Simulation summary

| compound | symmetry | case | theory | remark | result |
|---|---|---|---|---|---|
| Al(CH3)2 adsorbed on Al/Rh-terminated RhAl(110) precovered with 11.9 F per nm² | - | 1.01 nm² cell | optB88-vdW//rev-vdW-DF2 | the same calculation in rev-vdW-DF2 missed its lab check on clean surfaces; the surface itself rearranges; the layer rearranges into a lower form than its reference; an adsorbed state may be short-lived; the layer has a lower arrangement that the search missed; may include a further rebuilding of the surface; it binds differently on the clean surface | change in adsorption energy relative to the clean surface (positive = weaker binding) -1.50 eV |
| Ga$_2$O$_3$ in the amorphous state | - | H atom (of a hydroxyl; nearest O at 0.979 and 1.84 Å; its O has Ga at 1.88 Å (which has 4 O), Ga at 1.93 Å (5 O)) at an O vacancy holding two H (charge +2; as one H on metal and a hydroxyl; the missing O was bonded to 3 Ga; nearest metals Ga at 1.9 Å, Ga at 2.3 Å, Ga at 2.5 Å, Ga at 2.7 Å and Ga at 2.9 Å) | LAK on r2SCAN geometries | such values missed their lab check, which had only other elements; a learned potential made the glass | ²H quadrupolar coupling constant (C_Q) 0.246 MHz; electric field gradient asymmetry parameter 0.11 |
| antipolar orthorhombic (Pbca) HfO2 with N on 1.56% of the anion sites and F on 1.56% of the anion sites | - | stress-free, Hf32O62NF cell | PBEsol | not checked against measurements | minimum pseudocubic lattice parameter 4.996 angstrom; intermediate pseudocubic lattice parameter 5.054 angstrom; maximum pseudocubic lattice parameter 5.218 angstrom |
| HfZrO4 | Pc | Si on Hf's site next to a vacancy of O, polar orthorhombic phase, Hf and Zr in alternate (001) planes, charge +1, spin 1/2, on the O site with 2 Hf and 2 Zr at a mean 2.19 Å, about C1 symmetry, nucleus: Hf with 7 O at 2.07 to 2.26 Å, 3.77 Å from the atom with the most spin | HSE06 | this charge is never the stable one | net spin within the atom's Voronoi cell 0.004 electrons; d-orbital spin population in the atom's PAW sphere 0.004 electrons |
| clean Ge(001)-2×1 with −3.0% in-plane biaxial strain | - | neutral In atom on Ge's site, 1.20 nm² simulation cell | r2SCAN+rVV10 | this method missed its lab check; includes a rearrangement of the surface | energy change on moving the atom from the ninth to the third layer, beneath a dimer row -0.46 eV |
| SrF2(111) | - | reaction Sr* + 2 F* + 2 CO(g) → Sr vacancy + SrF2(CO)2(g) at a top Sr atom (originally bonded to 7 F), 1.29 nm² cell | HSE06-D3(BJ)//r2SCAN+rVV10 | not checked against measurements | net reaction energy per atom removed 6.06 eV |
| wurtzite GaN with Ca on 16.7% of the cation sites and Si on 16.7% of the cation sites | - | (0001) film at -2% biaxial strain, one quasi-random Ga32Ca8Si8N48 cell, uniform polarization reversal through the layered hexagonal structure | r2SCAN+rVV10 | not checked against measurements | polarisation switching barrier 542.4 meV per formula unit; energy of the switched state referenced to the as-built state, dopants staying on the same sites -5.4 meV per formula unit; c-axis spontaneous polarization, half the polarization change on switching 135.9 μC cm⁻² |
| interstitial H near the interface of HfO2 on In-terminated InP(001) | - | 4.5 Å into the InP from interface 2, the lower cation-terminated (001) face of InP against HfO2, bonded to 1 H at charge +1, bonded to 1 In at charge -1, Fermi level at the VBM of InP, against H2 molecules | r²SCAN | one site in one model; the defect moves or rebonds away from this site; its depth differs with its charge; not checked against measurements | defect formation energy E$_f$ for q = +1 -1.40 eV |
| a shorted capacitor of polar (Pca21) ZrO2 (001) between W(110) electrodes | - | 8 cation planes thick, bcc W strained to fit the film, abrupt single-domain model, polarization counted from cubic fluorite, with 1/2 O removed and 1/2 F added for each outermost cation at its top interface, polarized toward the top interface | r2SCAN+rVV10 | not checked against measurements | out-of-plane electric field E$_z$ inside the film (negative if antiparallel to P) -0.2 MV/cm |
| amorphous InZnO_x (In/Zn = 1/1) | - | O atom (neighbours Zn at 1.93 Å (which has 3 O), In at 2.19 Å (6 O), In at 2.20 Å (6 O), In at 2.32 Å (5 O); 2.56 Å from the defect) at an O vacancy (charge +2; the missing O was bonded to 2 In and 2 Zn; nearest metals Zn at 2.4 Å, In at 2.5 Å, Zn at 2.7 Å, In at 2.8 Å and Zn at 2.9 Å) | HSE06 ΔSCF on r2SCAN geometries | not checked against measurements; a learned potential made the glass; without the cell's charged background, about 0.2 eV higher per unit of positive charge | O 1s BE shift vs. mean O BE of the defect-free film 0.45 eV |
| periodic stack of TiO$_2$ and SnO$_2$ (101) layers sharing one rutile lattice | - | 3 and 1 cation planes in turn, stress-free, space group Pc, the ideal rutile cell's axes, single domain at 0 K and fixed strain | PBEsol | the same calculation in r2SCAN+rVV10 missed its lab check; the rutile cell can't hold a distortion that may lower it; functionals disagree on whether it's polar; the cell is polar, so this may be a frozen ferroelectric's response; undoped rutile TiO2 comes out much too soft | mean static relative permittivity 64.9; static dielectric constant perpendicular to the layers 43.8; static dielectric constant ε$_0$ in the a direction 63.1; total (electronic + ionic) dielectric constant along b 78.6; static relative permittivity along the c axis 53.1 |
| CHNH$_2$(ads) on RuAl(110) with Al/Ru termination | - | - | r2SCAN+rVV10//rev-vdW-DF2 | the same calculation in rev-vdW-DF2 missed its lab check; the slab's lower magnetic state isn't used | formation energy E$_f$ with respect to gaseous CH$_4$, NH$_3$ and H$_2$ 0.68 eV |
| gallium arsenide | - | Sn$_{\mathrm{Ga}}$-Mg$_{\mathrm{Ga}}$, net charge 0 e | r²SCAN | such values missed their lab check; one k-point can split like atoms by about 0.3 eV | initial-state As 3d core-level shift ΔE$_B$ with respect to the perfect crystal for the atom at 1.6 Å from the defect centre -0.17 eV; As 3d binding-energy shift from the defect-free crystal in the initial-state approximation (average of 2 atoms 3.2 Å from the defect center) -0.53 eV; As 3d binding-energy shift from the defect-free crystal in the initial-state approximation (average of 2 atoms 3.3 Å from the defect center) 0.30 eV; initial-state As 3d core-level shift ΔE$_B$ with respect to the perfect crystal for the atom at 4.3 Å from the defect centre -0.57 eV; initial-state As 3d core-level shift ΔE$_B$ with respect to the perfect crystal for the atom at 4.4 Å from the defect centre 0.31 eV |
| MoOI$_2$_ads → MoOI_ads + I_ads on silicon-terminated Mo$_5$Si$_3$(110) | - | - | harmonic transition-state theory on optB88-vdW//rev-vdW-DF2 | the same calculation in rev-vdW-DF2 missed its lab check on barriers; the barrier may be too low, as DFT didn't follow the whole path | log10(k$_1$/s⁻¹), forward step, T = 200 °C 3.1; log10(k$_1$/s⁻¹), forward step, T = 300 °C 4.9; log10(k$_1$/s⁻¹), forward step, T = 400 °C 6.1; log10(k$_{rev}$/s⁻¹) at 300 °C, per site at unit coverages 2.9 |
| clean (100) surface of germanium with p(2×2) ordering of buckled dimers | - | C atom (in CH2; bonded to 2 H, and to 2 Ge of the surface) of reacted CH2 (inserted into a surface Ge-Ge bond), θ = 0.78 nm⁻² | r2SCAN+rVV10 | other products may be lower | bond length d(C-H) 1.09 angstrom; shortest C(adsorbate)–Ge(surface) bond length 1.91 angstrom; largest C(adsorbate)–Ge(surface) bond distance 2.08 angstrom; height above the topmost non-hydrogen atom of the adsorbate-free surface 0.8 angstrom |
| tetragonal STO | I4/mcm | Os$_{\mathrm{Ti}}$ defect, charge +2, spin 1, about C1 symmetry, nucleus: Sr with 12 O at 2.66 to 2.88 Å, 3.42 Å from the atom with the most spin, mean of 2 alike | HSE06 | some of the distortion may be the host's own; the isotropic part lacks core polarization | isotropic HFC of ⁸⁷Sr -0.55 MHz; b(⁸⁷Sr) (hyperfine convention A∥ = a + 2b) -0.12 MHz |
| otherwise H-covered Si(001)-2×1, with its top layer of Ge | - | reaction GeH2C4H9* → GeH3* + CH2C(CH3)2(g) (β-hydride elimination; the group's β H atom goes to the Ge atom that bore the alkyl) at the two atoms of one dimer (Ge-GeH2C4H9 and Ge-H), 2.36 nm² cell | r2SCAN+rVV10 | its k-points omit Γ, so the gap may be too wide | post-reaction slab LUMO (vs. vacuum, any volatile product removed) -3.29 eV |
| β-Si$_3$N$_4$(0001) surface with 6.0 NH$_2$/nm² and 6.0 NH/nm² | - | reaction Ta-N-H* + TiCl4 → Ta-N-TiCl3* + HCl (next cycle's ligand exchange; following N-H* + TaCl5 → N-TaCl4* + HCl and then N-TaCl4* + NH3 → N-TaCl3(NH2)* + HCl and then N-TaCl3(NH2)* + NH3 → N-TaCl2(NH2)2* + HCl and then N-TaCl2(NH2)2* + NH3 → N-TaCl(NH2)3* + HCl and then N-TaCl(NH2)3* + NH3 → N-Ta(NH2)4* + HCl; the grafted Ta is bonded to one NH of the surface), computational cell spanning 1.50 nm^2 | HSE06-D3(BJ)//r2SCAN+rVV10 | r2SCAN+rVV10 missed its lab check on barriers; a higher saddle may lie on the way; the saddle covers only a later part of the step | E$_a$ from the initial state of the path 1.29 eV; E$_{TS}$ relative to the separated reactants -1.01 eV; effective activation barrier E$_{eff}$ (maximum height of any state above any preceding state, desorption included) 1.61 eV |
| copper dialuminide | I4/mcm | substitutional-interstitial Mn-N pair (Mn on the Cu site), θ-phase supercell with 96 lattice sites | RPBE on rescaled r2SCAN geometries | not checked against measurements; the functionals find different magnetic states; may not be converged with the k-mesh; only an order of magnitude, with no vibrational entropy | log10 of the equilibrium association constant K = [XY]/([X][Y]) in dilute solution at 100 °C (pair and free-solute concentrations per host atom) 1.9; log10 of the equilibrium association constant K = [XY]/([X][Y]) in dilute solution at 400 °C (pair and free-solute concentrations per host atom) 1.7 |
| bare silicon (100) surface with p(2×2) buckled dimers | - | reaction Zr(NEtMe)4 → Zr(NEtMe)3* + NEtMe* (dissociative adsorption), computational cell spanning 1.18 nm^2 | r2SCAN+rVV10 | - | final length of the Zr-Si bond formed in the reaction 2.82 angstrom; final length of the N-Si bond formed in the reaction 1.74 angstrom |
| wurtzite AlN | P63mc | B on Al's site next to Ge on Al's site, charge +1, Cs symmetry, local vibrational mode: the 2nd highest of 2, in a phonon gap | r²SCAN | its lab check passed, but had no case like this | change in harmonic wavenumber when the defect's boron-11 atom is replaced by boron-10 4.3 cm-1 |
| CuAu-type In$_{0.5}$Ga$_{0.5}$As | - | H$_{\mathrm{i}}$-Zn$_{\mathrm{Ga}}$, In and Ga in alternate (001) planes (the real alloy is mostly random), charge 0, Cs symmetry, local vibrational mode: the 2nd highest of 3, a bend or wag of H across its bond to As | r²SCAN | - | H→D isotope shift of the defect's harmonic vibrational frequency -135.4 cm-1; harmonic frequency ratio r = ω(H)/ω(D) for deuterium substitution of the defect's hydrogen 1.379 |
| gas-phase abstraction Si(CH3)3(N(CH3)2) + O → Si(CH3)3(N(CH2)(CH3)) + OH | - | - | ωB97M-V//ωB97X-D3(BJ) | this method missed its lab check on activation energies | H(TS) − H(separated reactants) at 298 K on the triplet (S = 1) surface -8.3 kJ mol⁻¹ |
| clean alpha-Al$_2$O$_3$ (0001) | - | band of the rock of CH3 bonded to Si (mixed with the antisymmetric Si-C stretch of CH3 bonded to Si; the 2nd highest in wavenumber of 4 such; one mode per cell) at the reacting site after the step SiMe3Cl → SiMe3* + Cl*, slab model with a cell area of 1.4 nm² | r2SCAN+rVV10 | such values missed their lab check in r2SCAN+rVV10; other bonds also changed, which the equation doesn't show; the product may have lower forms | harmonic frequency 797 cm-1 |